Task: estimate the rev-vdW-DF2 result for an ordered monolayer of the carboxylic acid C12H24O3 (R-COOH → RCOO* + H*, R = 11-hydroxyundecyl, H* on a surface anion) on bare AlN(10-10) (4.32 molecules per nm², 2 per cell) (remark: this kind of calculation missed its lab check; such tilts were far too large).
Answer: average cant angle of the tails, measured from the surface normal 39.5 °

Task: estimate the r2SCAN result for a free-standing 0.44 nm diameter [110] nanowire of Mo3Al (Pm-3n) (7 atoms per repeat, as Al2Mo5, 300 K, current along the wire) (remark: not checked against measurements; magnetic here, unlike the bulk, perhaps spuriously; functionals differ widely on its moments).
Answer: ballistic-limit conductance (chemical potential shift Δμ = -0.2 eV) 0.639 G₀, ballistic-limit conductance (chemical potential shift Δμ = -0.1 eV) 0.264 G₀, ballistic-limit conductance (chemical potential shift Δμ = +0.1 eV) 0.355 G₀ and ballistic-limit conductance (chemical potential shift Δμ = +0.2 eV) 0.951 G₀

Task: estimate the r2SCAN result for decohesion between adjacent (100) planes in boron nitride (F-43m) (cut between atomic planes 0.90 Å apart, with B outermost on one side and N on the other) (remark: not checked against measurements; may depend on the slab's thickness).
Answer: relaxed W_sep (1×1 cell, total for the two surfaces) 18.19 J/m², unrelaxed cleavage energy (total for both faces) 18.91 J/m² and unrelaxed cleavage energy per broken bond 3.85 eV

Q: What does LAK + Landauer transport give for interstitial O at the asymmetric 35.4° grain boundary (1 -4 1)/(-11 -4 5) (Σ27) in fcc Ir (site ranked 2 of 123 from the most stable by a learned potential, 1.06 solute atoms per nm²) (remark: the same calculation in r2SCAN missed its lab check on pure metals' clean boundaries; the solute changed the boundary's structure)?
A: The segregation-induced change in GB specific resistance is 0.032 fΩ m², the specific resistance (resistance × area) is 0.681 fΩ m², the average electron reflection coefficient, incident from the (1 -4 1) grain is 58.1 %, the average electron reflection coefficient, incident from the (-11 -4 5) grain is 57.3 % and the Landauer–Büttiker conductance per unit area is 0.8474 ×10¹⁵ S/m².

Q: What does r²SCAN ΔSCF give for an O atom (bonded to 1 Ti at 2.00 Å and 2 Hf at 2.00 to 2.04 Å; 4.1 Å from the defect's centre; 2.0 Å into the amorphous HfO2 from the electrode's outer plane) at a C vacancy (2.0 Å into the electrode from the electrode's outer plane) in a stack of amorphous HfO2 between Ti3AlC(001) electrodes (remark: atoms' shifts narrowly missed their lab check; one small model of the interface; the stack's own moments are left out; the shift's zero is unsure by a few tenths of an eV)?
A: The O 1s XPS chemical shift from the mean binding energy 3–5.5 Å from the metal electrode in defect-free amorphous HfO2 is -0.59 eV.

Task: estimate the r2SCAN result for scandium nitride (Fm-3m) (in shear on (111) along [11-2], other stresses relaxed) (remark: past the first instability in r2SCAN).
Answer: strain energy at 52.5% shear strain 1132.0 meV per atom

Task: estimate the PBEsol on rescaled r²SCAN geometries result for a free-standing 1.01 nm diameter [100] nanowire of TaC (Fm-3m) (32 atoms per repeat, as Ta16C16) (remark: this method missed its lab check on elements' work functions).
Answer: work function Φ 3.76 eV

Q: What does r²SCAN ΔSCF give for a complex of a Zr-on-La substitution and an Y-on-La substitution in A-type lanthanum oxide (charge +1, on the O site with 4 La at 2.37 to 2.45 Å, atom: Zr with 6 O at 2.11 to 2.21 Å, part of the defect) (remark: such values missed their lab check, which had only other elements)?
A: The Zr 3d core-level binding energy shift relative to substitutional Zr on the La site in charge state +1 is -0.06 eV, the initial-state term of ΔEB(Zr 3d) (reference: Zr on the La site, defect charge +1) is -0.14 eV and the core-hole screening contribution to the Zr 3d binding-energy shift with respect to substitutional Zr_La with charge +1 is 0.08 eV.

Task: estimate the DD-r²SCAN result for a complex of the Si vacancy and a B-on-C substitution in 4H-silicon carbide (P6_3mc) (on the hexagonal site of Si and the quasi-cubic site of C, net spin 1 μB at charge +2 and 0 μB at charge +1, in a metastable form at charge +1) (remark: it has rearranged away from the named sites; a lower state was found; one charge is never the lowest (negative U); the same atoms are lower as another defect; such values missed their lab check).
Answer: vertical emission energy for recombination of a conduction band electron with the defect in charge state +2 1.60 eV, E_abs for electron photoemission to the conduction band from q = +1 (vertical) 2.32 eV, Eem for hole capture at q = +1 (vertical, if radiative) 1.18 eV and E_abs for hole photoemission to the valence band from q = +2 (vertical) 1.90 eV

Task: estimate the HSE06 result for Nb on Zr's site next to Sc on Zr's site in monoclinic ZrO2 (P21/c) (in its lowest form at each charge) (remark: the pair may not be bound; its two charges lie on unlike sites or axes; not checked against measurements).
Answer: (-/2-) defect level above the top of the valence band 4.68 eV, ∂(ε(-1/-2) − E_VBM)/∂P 20 meV/GPa and d[EC − ε(-1/-2)]/dP -24 meV/GPa

Task: estimate the transition-state theory with Eckart tunneling on PW6B95-D3(BJ)//ωB97X-D3(BJ) result for the protonolysis reaction Ti(NH2)I3(g) + NH3(g) → Ti(NH2)2I2(g) + HI(g) (remark: the same calculation in ωB97M-V missed its lab check on rates).
Answer: base-10 logarithm of the limiting high-pressure rate constant k∞ in cm³ molecule⁻¹ s⁻¹ at 100 °C -22.1, base-10 logarithm of the limiting high-pressure rate constant k∞ in cm³ molecule⁻¹ s⁻¹ at 200 °C -20.3, base-10 logarithm of the limiting high-pressure rate constant k∞ in cm³ molecule⁻¹ s⁻¹ at 300 °C -19.1 and base-10 logarithm of the limiting high-pressure rate constant k∞ in cm³ molecule⁻¹ s⁻¹ at 400 °C -18.2

Q: What does ωB97X-D3(BJ) give for gaseous ZrPh(OMe)3⁻ (doublet, anion of: trimethoxo(phenyl)zirconium) (remark: the ion is at best metastable)?
A: The distance from central Zr to ligand C is 2.324 Å, the distance from central Zr to ligand O is 2.003 Å, the min ∠C-Zr-O is 91 °, the largest C–Zr–O bond angle is 132 °, the minimum bond angle θ(O–Zr–O) is 102 ° and the max. bond angle O-Zr-O is 146 °.

Task: estimate the HISS result for a single Cl-for-O substitution in amorphous-phase In2O3 (at an O site originally bonded to In at 2.05 Å, In at 2.11 Å, In at 2.20 Å, In at 2.23 Å) (remark: a learned potential made the glass; not checked against measurements; one site in one model).
Answer: Fermi level, counted upwards from the conduction band minimum, at which the ion takes two electrons and parts into a neutral O vacancy and a distant ion (charge +1) 0.35 eV

Task: estimate the r²SCAN+rVV10 result for the etch step *GaCl2 + Cl2(g) → *GaCl2-Cl + Cl (on 1 As), where Cl is shared with Ga (Cl2 splitting its Cl-Cl bond; once the site has reacted with 2 Cl2) on bare GaAs(110) (1.35 nm² cell) (remark: the molecule first splits at other atoms; the saddle covers only a later part of the step; so low a frequency is only rough).
Answer: lower limit for the imaginary reaction-coordinate frequency of the activated complex 70 1/cm

Q: What does optB88-vdW//rev-vdW-DF2 give for the loss of one H atom from adsorbed CH3CHCH to the Si/Ti-terminated Ti5Si3(0001) surface, leaving CH3CCH* and H* (remark: not checked against measurements; the program warned about an electronic state)?
A: The surface reaction energy ΔE, each adsorbate in its own cell is -1.97 eV.

Task: estimate the LDA result for an antiparallel bilayer of CdI2-type ZnCl2 on HfS2 sliding from AbC AcB to AbC BaC stacking (sites lettered from the bottom, anions in capitals, strained to a common lattice) (remark: not checked against measurements).
Answer: unit cell length a 3.525 Å, change in the potential step ΔV = V(vacuum above) − V(vacuum below) -65.3 mV, switchable vertical polarization in 2D (half the absolute difference in areal dipole density between the two states) 0.289 pC/m, Eb for sliding out of AbC AcB stacking 16.62 meV per unit cell, areal energy barrier to sliding, leaving the AbC AcB stacking configuration 1.545 meV/Å^2 and Eb for sliding out of AbC BaC stacking 4.93 meV per unit cell